Sc2FeBiO6 (R3) by r²SCAN+U -> electrons per atom (filled shells, Bi 6s) 1.8, band centre from the valence band top (filled shells, Bi 6s) -8.35 eV, electrons per atom (filled shells, Bi 6p) 1.3, band centre from the valence band top (filled shells, Bi 6p) -4.18 eV, electrons per atom (filled shells, Fe 3d) 5.6, band centre from the valence band top (filled shells, Fe 3d) -6.21 eV
ZrNi2Rh (P4/mmm) by r2SCAN -> electrons per atom (filled shells, Zr 4d) 3.1, band centre from the Fermi level (filled shells, Zr 4d) -3.06 eV, electrons per atom (filled shells, Ni 3d) 8.8, band centre from the Fermi level (filled shells, Ni 3d) -1.91 eV, electrons per atom (filled shells, Rh 4d) 8.4, band centre from the Fermi level (filled shells, Rh 4d) -2.85 eV
In5Mn2Hf4 (P2/m) by r2SCAN -> electrons per atom (filled shells, In 5p) 2.2, band centre from the Fermi level (filled shells, In 5p) -3.07 eV
Rh4SrB4 (P4_2/n) by r2SCAN -> electrons per atom (filled shells, Rh 4d) 8.2, band centre from the Fermi level (filled shells, Rh 4d) -3.43 eV, electrons per atom (filled shells, B 2p) 2.4, band centre from the Fermi level (filled shells, B 2p) -4.37 eV
YCuIn4 (Cmcm) by r2SCAN -> electrons per atom (filled shells, Y 4d) 2.1, band centre from the Fermi level (filled shells, Y 4d) -2.33 eV, electrons per atom (filled shells, Cu 3d) 9.7, band centre from the Fermi level (filled shells, Cu 3d) -3.82 eV, electrons per atom (filled shells, In 5s) 1.1, band centre from the Fermi level (filled shells, In 5s) -5.88 eV
Ir3La2Ge5 (Ibam) by r2SCAN -> electrons per atom (filled shells, Ge 4s) 1.4, band centre from the Fermi level (filled shells, Ge 4s) -9.09 eV, electrons per atom (filled shells, Ge 4p) 2.7, band centre from the Fermi level (filled shells, Ge 4p) -3.76 eV
AlHf4AsN2 (P-6m2) by r2SCAN -> electrons per atom (filled shells, As 4p) 3.6, band centre from the Fermi level (filled shells, As 4p) -3.81 eV, electrons per atom (filled shells, N 2p) 4.0, band centre from the Fermi level (filled shells, N 2p) -5.87 eV
CsCdHfF7 (Cmcm) by r2SCAN -> electrons per atom (filled shells, F 2p) 5.7, band centre from the valence band top (filled shells, F 2p) -1.84 eV
B2 HgLa by r2SCAN -> electrons per atom (filled shells, La 5d) 2.5, band centre from the Fermi level (filled shells, La 5d) -1.65 eV, electrons per atom (filled shells, La 4f) 0.2, band centre from the Fermi level (filled shells, La 4f) -1.26 eV, electrons per atom (filled shells, Hg 5d) 9.8, band centre from the Fermi level (filled shells, Hg 5d) -7.61 eV
AlI4 (P-1) by r²SCAN+rVV10 -> electrons per atom (filled shells, Al 3p) 1.7, electrons per atom (filled shells, I 5p) 5.2, band centre from the valence band top (filled shells, I 5p) -1.95 eV
Fe2Sr3Ge3O12 (Ia-3d) by r²SCAN+U -> electrons per atom (filled shells, O 2p) 5.1, band centre from the valence band top (filled shells, O 2p) -1.99 eV
SnAu2Te3 (P-3m1) by r²SCAN+rVV10 -> electrons per atom (filled shells, Au 5d) 9.6, band centre from the Fermi level (filled shells, Au 5d) -4.92 eV, electrons per atom (filled shells, Sn 5s) 1.8, band centre from the Fermi level (filled shells, Sn 5s) -6.83 eV, electrons per atom (filled shells, Sn 5p) 2.3, band centre from the Fermi level (filled shells, Sn 5p) -3.48 eV
Sn2AlAu3 (Pm) by r2SCAN -> electrons per atom (filled shells, Au 5d) 9.6, band centre from the Fermi level (filled shells, Au 5d) -5.29 eV, electrons per atom (filled shells, Al 3p) 2.2, band centre from the Fermi level (filled shells, Al 3p) -4.44 eV, electrons per atom (filled shells, Sn 5s) 1.7, band centre from the Fermi level (filled shells, Sn 5s) -6.91 eV
Zn6Co5Mn (Immm) by r2SCAN -> electrons per atom (filled shells, Mn 3d) 5.8, band centre from the Fermi level (filled shells, Mn 3d) -2.56 eV, electrons per atom (filled shells, Co 3d) 7.9, band centre from the Fermi level (filled shells, Co 3d) -2.51 eV, electrons per atom (filled shells, Zn 3d) 10, band centre from the Fermi level (filled shells, Zn 3d) -7.61 eV
Rb2Tl2RhO6 (C2/m) by r2SCAN -> electrons per atom (filled shells, Rb 4p) 5.9, band centre from the Fermi level (filled shells, Rb 4p) -10.71 eV, electrons per atom (filled shells, Tl 6s) 0.9, band centre from the Fermi level (filled shells, Tl 6s) -5.41 eV, electrons per atom (filled shells, Tl 6p) 0.7, band centre from the Fermi level (filled shells, Tl 6p) -3.67 eV
BiIn3Pt4Ba2 (P-4m2) by r2SCAN -> electrons per atom (filled shells, In 5p) 2.1, band centre from the Fermi level (filled shells, In 5p) -2.94 eV, electrons per atom (filled shells, Bi 6s) 1.8, band centre from the Fermi level (filled shells, Bi 6s) -11.19 eV, electrons per atom (filled shells, Bi 6p) 3.4, band centre from the Fermi level (filled shells, Bi 6p) -3.33 eV
Au3Pd9La (C2/m) by r2SCAN -> electrons per atom (filled shells, La 5d) 1.8, band centre from the Fermi level (filled shells, La 5d) -2.80 eV, electrons per atom (filled shells, La 4f) 0.2, band centre from the Fermi level (filled shells, La 4f) -1.87 eV, electrons per atom (filled shells, Pd 4d) 9.4, band centre from the Fermi level (filled shells, Pd 4d) -2.10 eV
Zn4Pd3Co (P4/mmm) by r2SCAN -> electrons per atom (filled shells, Co 3d) 7.9, band centre from the Fermi level (filled shells, Co 3d) -2.48 eV, electrons per atom (filled shells, Pd 4d) 9.6, band centre from the Fermi level (filled shells, Pd 4d) -3.38 eV, electrons per atom (filled shells, Zn 3d) 10, band centre from the Fermi level (filled shells, Zn 3d) -7.54 eV
OsAmBa2O6 (Fm-3m) by r2SCAN -> electrons per atom (filled shells, Os 5d) 5.3, band centre from the Fermi level (filled shells, Os 5d) -4.70 eV, electrons per atom (filled shells, O 2p) 4.9, band centre from the Fermi level (filled shells, O 2p) -4.24 eV
UH4C8O6 (P-1) by r²SCAN+rVV10 -> electrons per atom (filled shells, U 6d) 1.7, band centre from the valence band top (filled shells, U 6d) -3.92 eV, electrons per atom (filled shells, U 5f) 2.6, band centre from the valence band top (filled shells, U 5f) -2.05 eV, electrons per atom (filled shells, H 1s) 0.7, band centre from the valence band top (filled shells, H 1s) -5.11 eV
Ti5S8 (C2/m) by r2SCAN -> electrons per atom (filled shells, Ti 3d) 2.7, band centre from the Fermi level (filled shells, Ti 3d) -3.32 eV, electrons per atom (filled shells, S 3p) 4.6, band centre from the Fermi level (filled shells, S 3p) -4.02 eV
La6Mg23Sb (Fm-3m) by r2SCAN -> electrons per atom (filled shells, Sb 5p) 3.6, band centre from the Fermi level (filled shells, Sb 5p) -2.29 eV
CoScP (Pnma) by r2SCAN -> electrons per atom (filled shells, Sc 3d) 2.0, band centre from the Fermi level (filled shells, Sc 3d) -2.70 eV, electrons per atom (filled shells, Co 3d) 8.0, band centre from the Fermi level (filled shells, Co 3d) -2.12 eV, electrons per atom (filled shells, P 3p) 3.9, band centre from the Fermi level (filled shells, P 3p) -4.65 eV
CaAu5In (I-4m2) by r2SCAN -> electrons per atom (filled shells, Au 5d) 9.7, band centre from the Fermi level (filled shells, Au 5d) -4.61 eV, electrons per atom (filled shells, In 5s) 1.4, band centre from the Fermi level (filled shells, In 5s) -6.39 eV, electrons per atom (filled shells, In 5p) 2.6, band centre from the Fermi level (filled shells, In 5p) -4.06 eV